Crystal  Symmetry  System  Functional  Result  lab value
FeNiHf2O6  R3  Ga substituting for Hf (site 1 of 2), 12.5% Ga  GGA-PBEsol  length of lattice vector a 5.251 Å; length of lattice vector c 13.83 Å; average nearest-neighbor distance at the 6-coordinate dopant site 2.042 Å; per-atom volume change ΔV/V_0 -1.625 %  -
InTe  P6_3/mmc  -  GGA-PBE  length of lattice vector a 4.328 Å; length of lattice vector c 7.672 Å; theoretical density 6.468 g/cm^3; average nearest-neighbor distance ⟨d_NN⟩ 3.150 Å; minimum atomic pair distance r_min 3.150 Å  InTe (tetragonal, I4/mcm): density = 6.29 g/cm³
Ca2Cd2AlAs  P-6  Ge substituting for As (next to 3 Ca and 6 Cd), 1 in 6  GGA-PBEsol  length of lattice vector a 7.436 Å; length of lattice vector c 8.654 Å; average nearest-neighbor distance at the 9-coordinate dopant site 2.933 Å; per-atom volume change ΔV/V_0 -0.372 %  -
Ga2PSb  P3m1  Pb substituting for Ga (next to 3 P and 1 Sb), 1 in 18  r²SCAN  length of lattice vector a 4.124 Å; length of lattice vector c 6.783 Å; average nearest-neighbor distance at the 4-coordinate dopant site 2.800 Å; per-atom volume change ΔV/V_0 2.445 %  -
CdMg3SeTe3  Pmm2  Ga substituting for Mg (next to 1 Se and 3 Te), 1 in 12  GGA-PBEsol  length of lattice vector a 4.482 Å; b 9.009 Å; length of lattice vector c 6.318 Å; average nearest-neighbor distance at the 4-coordinate dopant site 2.722 Å; per-atom volume change ΔV/V_0 0.253 %  -
PtK2C2  -  (11-20) thin film, ≈10-Å-thick layer, indices in the ordered crystal's lattice basis  GGA-PBEsol  length of lattice vector a 5.181 Å; b 8.808 Å; average nearest-neighbor distance ⟨d_NN⟩ 2.023 Å; separation of the outermost nuclei along the surface normal 7.668 Å  -
PbMg  C2/m  -  GGA-PBE  length of lattice vector a 11.46 Å; b 3.477 Å; length of lattice vector c 5.518 Å; theoretical density 7.199 g/cm^3; average nearest-neighbor distance ⟨d_NN⟩ 3.191 Å; angle between the a and c axes of the conventional cell 103.7 °  -
HfOS  P2_13  P-on-S substitution (PS), sublattice concentration 1/8  GGA-PBEsol  length of lattice vector a 5.634 Å; average nearest-neighbor distance at the 11-coordinate dopant site 2.908 Å; per-atom volume change ΔV/V_0 0.269 %  -
ordered CuGa0.5In0.5O2  P-3m1  -  GGA-PBEsol  length of lattice vector a 3.138 Å; length of lattice vector c 11.54 Å; theoretical density 6.338 g/cm^3; average nearest-neighbor distance ⟨d_NN⟩ 1.899 Å; minimum atomic pair distance r_min 1.833 Å  -
tetragonal PbTiO3  P4mm  Sc substituting for Ti, 16.7% Sc  r²SCAN  length of lattice vector a 3.877 Å; length of lattice vector c 4.406 Å; average nearest-neighbor distance at the 5-coordinate dopant site 2.060 Å; per-atom volume change ΔV/V_0 1.525 %  -
VScC2  R-3m  -  GGA-PBE  length of lattice vector a 3.069 Å; length of lattice vector c 15.41 Å; theoretical density 4.752 g/cm^3; average nearest-neighbor distance ⟨d_NN⟩ 2.150 Å; minimum atomic pair distance r_min 2.108 Å  -
Ti3CN2  P-3m1  -  GGA-PBE  length of lattice vector a 3.025 Å; length of lattice vector c 7.412 Å  -
CdSbS2Cl  Pnma  Se-on-Cl substitution (SeCl), doped with 25% selenium  GGA-PBE  length of lattice vector a 9.730 Å; b 3.947 Å; length of lattice vector c 12.82 Å; average nearest-neighbor distance at the 2-coordinate dopant site 2.709 Å; per-atom volume change ΔV/V_0 0.218 %  -
Mn2PtNi5  P4/mmm  Cu substituting for Ni (next to 4 Mn and 8 Ni), 10% Cu  r²SCAN  length of lattice vector a 3.664 Å; length of lattice vector c 7.134 Å; average nearest-neighbor distance at the 12-coordinate dopant site 2.538 Å; per-atom volume change ΔV/V_0 0.647 %  -
PdPt3Si2  C222  As-on-Si substitution (AsSi), doped with 25% arsenic  GGA-PBE  length of lattice vector a 5.592 Å; b 6.231 Å; length of lattice vector c 5.586 Å; average nearest-neighbor distance at the 8-coordinate dopant site 2.569 Å; per-atom volume change ΔV/V_0 2.902 %  -
Nb3MoCrN5  P3m1  S substituting for N (site 3 of 5), 20% S  GGA-PBEsol  length of lattice vector a 2.921 Å; length of lattice vector c 14.60 Å; average nearest-neighbor distance at the 6-coordinate dopant site 2.470 Å; per-atom volume change ΔV/V_0 7.944 %  -